First-principles data

formula  symmetry  system  theory  energy to create a vacancy of the most electropositive constituent [eV]  total magnetic moment change ΔM upon vacancy formation [μB]
N7Ti9  C2/m  neutral Ti vacancy (V_Ti)  r2SCAN  2.83  0.00
Ge3Zr5  P63/mcm  neutral Zr vacancy (V_Zr)  r2SCAN  2.49  0.00